DFT results

Crystal, Space group, System, Theory, Remark, Result
potassium tantalum bromide K2TaBr6, "Fm-3m, cubic", uniaxially strained by -1.2% along [110], PBEsol+SOC, -, density of states within about 0.2 eV of the Fermi level 0.818 states/eV per atom
Ta-Re compound Ta4Re, "I4/m, tetragonal", -, v2-sregTM, -, density of states within about 0.2 eV of the Fermi level 0.801 states/eV per atom
θ-Al2Cu, I4/mcm, -, hybrid DFT (HSE06), "doubtful: the k-mesh, or the interpolation on it, may be too coarse", density of states within about 0.2 eV of the Fermi level 0.280 states/eV per atom
PrMo2Si2C, "P4/mmm, tetragonal", biaxially strained by -0.75% in the (001) plane, r2SCAN+rVV10, -, "density of states within about 0.2 eV of the Fermi level 0.457 states/eV per atom; energy relative to the unstrained cell 2.671 meV/atom; mean in-plane stress, positive in tension -3.485 GPa"
Mn-Ni compound MnNi7, "Im-3m, cubic", -, AM05, -, density of states within about 0.2 eV of the Fermi level 1.544 states/eV per atom; spin polarisation near the Fermi level -47.99 %; largest spin moment on one atom 3.240 μB
FePt6Pd, P4/mmm, -, PBEsol+SOC, -, "density of states within about 0.2 eV of the Fermi level 1.092 states/eV per atom; largest spin moment on one atom 3.129 μB; largest orbital moment on one atom, in size 0.092 μB"
hafnium niobium oxide HfNbO4, "I-4m2, tetragonal", -, DFT (PBEsol), -, density of states within about 0.2 eV of the Fermi level 0.809 states/eV per atom
titanium tantalum sulfide Ti2TaS6, "C2/m, monoclinic", -, DFT-LDA, -, density of states within about 0.2 eV of the Fermi level 0.403 states/eV per atom
TaTi2S2Se4, "Cm, monoclinic", biaxially strained by -0.5% in the (001) plane, rVV10, -, "density of states within about 0.2 eV of the Fermi level 0.470 states/eV per atom; energy relative to the unstrained cell 0.446 meV/atom; mean in-plane stress, positive in tension -0.679 GPa"
Pt-Zn compound PtZn3, "I4/mmm, tetragonal", -, vdW-DF-cx, -, density of states within about 0.2 eV of the Fermi level 0.230 states/eV per atom; mean Fermi velocity 9.941 10⁵ m/s; shear modulus (Hill average) 56.48 GPa; Young's modulus (Hill average) 151.3 GPa; elastic constant C11 197.2 GPa; elastic constant C12 167.3 GPa
Fe-Cu compound FeCu7, "Fm-3m, cubic", -, vdW-DF2, not the ground state, density of states within about 0.2 eV of the Fermi level 0.824 states/eV per atom; spin polarisation near the Fermi level -69.77 %; largest spin moment on one atom 2.570 μB
Pd-Ag-Cu-In compound PdAg2CuIn2, "P3m1, trigonal", -, optB86b-vdW, -, density of states within about 0.2 eV of the Fermi level 0.264 states/eV per atom